Computed values

amorphous SiO2 with 4.1 OH/nm², MoO2Cl2 adsorbed on a full inhibitor layer of aniline (bound by aniline + OH* → C6H6N* + H2O; 3.4 per nm²), 1.45 nm² supercell by r2SCAN+rVV10 (remark: one patch of a glass that a learned potential made; the slab has a lower form) → shortest distance from the molecule's O to an inhibitor's H 2.47 Å, height of the precursor's Mo above the undisturbed layer's top heavy atom -0.2 Å, net Bader charge of the adsorbed molecule -0.05 e
Mg/Hf co-doped rocksalt GaN with 16.7% Mg and 16.7% Hf on the cation sites, fully relaxed, single Ga32Mg8Hf8N48 SQS by r2SCAN+rVV10 → volume per cation site 19.90 Å³
H-Si(111) surface with each top Si atom singly terminated, etch step (*Si)SiI3 + H2O(g) → *SiH + SiI3(OH)(g) (H2O breaking the last Si-Si back bond), 1.15 nm² surface cell by transition-state theory on rev-vdW-DF2//r2SCAN+rVV10 (remark: r2SCAN+rVV10 missed its lab check on barriers; a lower path may exist) → log10 of the rate of crossing the barrier in s⁻¹ (from the gas at 1 Torr, per free site, 25 °C) -24.4, log10 of the rate of crossing the barrier in s⁻¹ (from the gas at 1 Torr, per free site, 250 °C) -13.0, log10 of the rate of crossing the barrier in s⁻¹ (from the gas at 1 Torr, per free site, 600 °C) -6.7, log10 of the rate constant of crossing the barrier in s⁻¹ (from the adsorbed state, 25 °C) -19.0, log10 of the rate constant of crossing the barrier in s⁻¹ (from the adsorbed state, 250 °C) -6.5
vitreous Si4O5N2, one HCl molecule, energetically preferred site in one glass model, centered 2.72 Å from the nearest atom of the unperturbed network, closest approach H–O at 2.23 Å by r2SCAN on r2SCAN+rVV10 geometries (remark: not checked against measurements; a learned potential made the glass; for the intact gas, which may also react with the glass) → solution energy (from the free gas, negative if bound) 0.11 eV
isolated neutral Cl–Se atom pair, head-on impact, CM-frame energies, lowest electronic state obtained by scalar-relativistic ωB97M-V (remark: not checked against measurements) → distance of closest approach (at 1 eV) 1.680 Å, distance of closest approach (at 3 eV) 1.613 Å, distance of closest approach (at 10 eV) 1.467 Å, distance of closest approach (at 30 eV) 1.273 Å, distance of closest approach (at 100 eV) 1.011 Å, distance of closest approach (at 300 eV) 0.748 Å
gas-phase reaction Ge(hmds)2 + HF → GeF(hmds) + SiMe3(NHSiMe3), hmds: bis(trimethylsilyl)amido by PBE0-D3(BJ) (remark: not checked against measurements; the reactants first form a complex; the barrier from the reactants' complex may be much higher) → activation enthalpy at 298 K (one step, from separated reactants) -15.7 kJ/mol, activation entropy at 298 K and 1 bar (one step, from separated reactants) -147 J/(mol K)
tetragonal (P42/nmc) ZrO2 with Ce on 12.5% of the cation sites, with the dopants filling adjacent cation planes in turn, normal to the polar phase's b axis, stress-free, Zr28Ce4O64 cell by DFT-LDA (remark: not checked against measurements) → mean optical permittivity 5.89
(Sc_Al)₂ complex at the 180° domain wall lying in the (10-10) plane of wurtzite AlN, zigzag inversion domain boundary (IDB*), charge state q = 0, defect at fractional coordinates (0.333, 0.667, 0) and (-0.667, -0.333, 0) of the non-polar parent cell, one defect per 185 Å² of wall, planar wall motion by PBEsol on r2SCAN+rVV10 geometries (remark: not checked against measurements) → highest overall climb for the wall to pass the defect (easier direction) 5.677 eV, highest overall climb for the wall to pass the defect (harder direction) 5.678 eV, barrier for the same area of wall without the defect 5.594 eV
a-In–Ga–Zn–O with cation ratio In:Ga:Zn = 5:1:3, O atom (bonded to 3 In and 1 Zn; 3.19 Å from the defect) at an O vacancy holding one H (charge +1; as H on metal; the missing O was bonded to 3 In and 1 Zn; nearest metals Zn at 1.6 Å, In at 2.1 Å, In at 2.6 Å, Zn at 3.0 Å and In at 3.0 Å) by r2SCAN meta-GGA (remark: such values missed their lab check; a learned potential made the glass) → quadrupole coupling C_Q of ¹⁷O 1.83 MHz, field-gradient asymmetry η 0.67
PtAl in P213, free-standing 2.19 nm thick (100) film, 18 atomic layers, both faces Al/Pt-terminated and cut 0.92 Å above the next Al/Pt layer, 300 K, current along the more conductive in-plane <100> axis by PBEsol on rescaled r2SCAN geometries (remark: not checked against measurements) → ballistic conductance per width (Fermi level shifted by -0.2 eV) 7.21 G₀/nm, ballistic conductance per width (Fermi level shifted by -0.1 eV) 6.34 G₀/nm, ballistic conductance per width (Fermi level shifted by +0.1 eV) 5.27 G₀/nm, ballistic conductance per width (Fermi level shifted by +0.2 eV) 6.18 G₀/nm
the gas-phase dissociative electron attachment e⁻ + InFCl2 → InCl2⁻ + F by CCSD(T)//ωB97X-D3(BJ) (remark: not checked against measurements) → thermochemical threshold energy at 0 K 1.18 eV
ordered Ga0.125Al0.875N in Cm, Sb_Al defect, ordered compound, not a random alloy, Wyckoff site 4b, 4 × N at d_avg = 1.89 Å by G0W0 from r2SCAN + r2SCAN relaxation energies (remark: an unsure finite-size correction; the host's gap may be too narrow; not converged with the cell's size; not checked against measurements) → transition level above valence band (+2/+1) 3.35 eV
the aqueous cleavage of the In-O bond of In(OH)2(H2O)-OIn(OH)2(H2O) (a cluster model of In2O3) by water (helped by NH3), 3 further explicit waters, etchant at 1 mol/L, hydrolysis by LC-ωPBE-D3(BJ)/SMD//B3LYP-D4 (remark: this method missed its lab check; the metal has fewer neighbors than in many solids, so may react far more easily than its film; the metal may hold too few waters; ωB97M-V's barriers on metals are below measured ones; forms with a further bridge, which can be much lower, were left out) → Gibbs energy barrier at 25 °C (largest rise from the reactants or any minimum reached first) 37.1 kJ/mol, log10 of the Eyring rate per bond in s⁻¹ (25 °C, 1 mol/L of etchant) 6.3
ZrO2:Si (Pca2₁, Si on 6.25% of cation sites), lattice-matched to the polar phase's (001) plane under 0% biaxial strain, own minimum-energy orientation, cation disorder from a single Zr30Si2O64 SQS by r2SCAN meta-GGA (remark: not checked against measurements) → shortest edge of the pseudocubic cell 5.060 Å, middle edge of the pseudocubic cell 5.065 Å, longest edge of the pseudocubic cell 5.328 Å
single Xe atom on free-standing nanoporous graphene (one hexagon of six C atoms removed, 6 pore-edge atoms substituted by N) by rev-vdW-DF2 on r2SCAN+rVV10 geometries (remark: r2SCAN+rVV10 missed its lab check on the few such cases measured) → adsorption energy (in its physisorption well, negative if bound) -0.228 eV
polar orthorhombic (Pca21) HfO2 with Ca on 3.12% of the cation sites and compensating vacancies on 1.56% of the O sites, stress-free, one quasi-random Hf31CaO63 cell, single domain, axis 1 the long one and 3 along the polarization as counted from fluorite by r2SCAN+rVV10 (remark: not checked against measurements) → piezoelectric constant e33 -1.30 C/m², piezoelectric constant e31 -1.36 C/m², piezoelectric constant e32 -1.44 C/m², piezoelectric constant e15 -0.20 C/m², piezoelectric constant e24 0.58 C/m²
3C-SiC in F-43m, Fe on Si's site, neutral, 1e20 defects/cm³ by r2SCAN + T-matrix and Boltzmann transport (remark: this method missed its lab check; may not be converged in the phonon mesh) → lattice thermal conductivity at 300 K (free paths limited by boundaries to 20 nm) 30.8 W/(m K), lattice thermal conductivity at 300 K (free paths limited by boundaries to 100 nm) 70.5 W/(m K), lattice thermal conductivity at 300 K (free paths limited by boundaries to 1000 nm) 136 W/(m K)
gaseous Co(CO)2(NO)(PH3), name: dicarbonyl(nitrosyl)(phosphine)cobalt by ωB97M-V//ωB97X-D3(BJ) (remark: spin-contaminated) → change in the cation's energy on relaxing from the neutral's geometry -0.88 eV, change in the anion's energy on relaxing from the neutral's geometry -0.42 eV
a single Ru adatom on one layer of pseudomorphic Nb on W(110) by RPBE (remark: not checked against measurements; the added element's arrangement is assumed) → hopping diffusion barrier in the easiest direction 0.587 eV
gas-phase reaction Ge(NEt2)2 → GeH(NEt2) + EtN=CHMe by PBE0-D3(BJ) (remark: not checked against measurements) → activation enthalpy at 298 K (one step) 127.8 kJ/mol, activation entropy at 298 K and 1 bar (one step) 1 J/(mol K)
Cu-Sn compound Cu3Sn in P63/mmc, monocrystalline with (10-11) top facet, current flow in the plane of that facet and normal to [-12-10], zero surface specularity by r2SCAN + a Boltzmann size-effect model (remark: not checked against measurements; its bulk resistivity comes from a calculation that missed its lab check) → square-wire resistivity at 295 K (5 nm wide) 28.1 μΩ cm, square-wire resistivity at 295 K (10 nm wide) 17.4 μΩ cm, square-wire resistivity at 295 K (20 nm wide) 12.0 μΩ cm
wet-chemical oxidation of SiGe by aqueous H2O2 as modeled at the Si-Si bond of the SiH2(OH)-Si(SiH3)(GeH3)2 cluster, microsolvated by 3 additional H2O, c(etchant) = 1 mol/L, oxidation in multiple steps by ωB97M-V/SMD//B3LYP-D4 (remark: this method missed its lab check) → gas-phase electronic part of the Gibbs energy barrier at 25 °C -36.0 kJ/mol, continuum solvation part of the Gibbs energy barrier at 25 °C 66.6 kJ/mol, zero-point part of the Gibbs energy barrier at 25 °C 2.6 kJ/mol, thermal enthalpy part of the Gibbs energy barrier at 25 °C -1.7 kJ/mol, entropic (-TΔS) part of the Gibbs energy barrier at 25 °C 58.1 kJ/mol
gas-phase ion-pair dissociation e⁻ + CoH(CO)3 → Co(CO)3⁺ + H⁻ + e⁻ by PBE0-D3(BJ)//ωB97X-D3(BJ) (remark: not checked against measurements) → thermochemical threshold energy at 0 K 8.78 eV
polar orthorhombic (Pca21) HfO2 with Be on 3.12% of the cation sites and compensating vacancies on 1.56% of the O sites, (111) film at 0% biaxial strain, one quasi-random Hf31BeO63 cell, single domain, axis 1 the long one and 3 along the polarization as counted from fluorite by r2SCAN meta-GGA (remark: not checked against measurements) → piezoelectric constant d33,f of a clamped film (along its normal) -1.83 pm/V
an isolated pair of neutral C and Bi atoms, lowest electronic state found, head-on collision, by centre-of-mass energy by scalar-relativistic PBE0 (remark: not checked against measurements) → distance of closest approach (at 300 eV) 0.685 Å, distance of closest approach (at 1000 eV) 0.4687 Å, distance of closest approach (at 3000 eV) 0.3094 Å
reaction HCl* → Cl* + H* on Si-terminated tetragonal MoSi2(112) precovered with 4.8 Si per nm², surface cell area 1.24 nm² by harmonic transition-state theory on optB88-vdW//rev-vdW-DF2 (remark: the same calculation in rev-vdW-DF2 missed its lab check on clean surfaces' barriers) → log10 of the forward rate constant in s⁻¹ (200 °C) 10.5, log10 of the forward rate constant in s⁻¹ (300 °C) 10.7, log10 of the forward rate constant in s⁻¹ (400 °C) 10.8, log10 of the reaction probability per collision from the gas (300 °C) -0.4
gaseous SiCl2(OSiH3), name: dichloro(siloxo)silicon by ωB97X-D3(BJ) → zero-point energy 0.927 eV, lowest harmonic wavenumber 20 cm-1, highest harmonic wavenumber 2283 cm-1
the gas-phase dissociative electron attachment e⁻ + AlCl2(NH3) → AlCl2⁻ + NH3 by PBE0-D3(BJ)//ωB97X-D3(BJ) (remark: not checked against measurements) → thermochemical threshold energy at 0 K -1.03 eV
adsorbed PH3 on bare Pd(111), 0.95 intact molecules per nm² by r2SCAN+rVV10 → net Bader charge on the adsorbate 0.26 e, work function change on adsorption -0.45 eV
amorphous Al2O3 with 7.2 OH per nm², reaction O-[C2H6ClSi]* + MoO2Cl2 → O-MoO2Cl* + [C2H6ClSi]Cl at a full inhibitor layer of dichlorodimethylsilane (bound by SiMe2Cl2 + H* → SiC2H6Cl* + HCl; 3.6 per nm²), 1.11 nm² cell by r2SCAN+rVV10 (remark: not checked against measurements; one patch of a glass that a learned potential made; the slab has a lower form) → transition-state energy (relative to the separated reactants) 1.53 eV, activation barrier (from the adsorbed state) 1.97 eV, reaction energy (from the separated reactants to the adsorbed products) 0.96 eV, reaction energy (from the separated reactants to the separated products) -0.02 eV
corundum-type gallium sesquioxide, Ta_Ga defect by DD-RSH-CAM → emission width at 300 K (hole capture at charge +1) 0.75 eV
a-InGaZnO4 (low density, 4.75 g/cc), metal with a share of the trapped electrons at an O vacancy holding one H (charge -1; with two electrons trapped on metals) by LAK ΔSCF on r2SCAN geometries (remark: not checked against measurements; a learned potential made the glass; without the cell's charged background, about 0.2 eV higher per unit of positive charge; some sites may ionize in a larger cell; some sites aren't minima in HSE06; most sites are probably less stable than at charge +1) → core-level Ga 2p binding-energy shift (relative to its element's mean in the defect-free film, mean over 5 sites where that is Ga) -0.69 eV, core-level Ga 2p binding-energy shift (relative to its element's mean in the defect-free film, lowest of 5 sites where that is Ga) -1.06 eV, core-level Ga 2p binding-energy shift (relative to its element's mean in the defect-free film, highest of 5 sites where that is Ga) -0.02 eV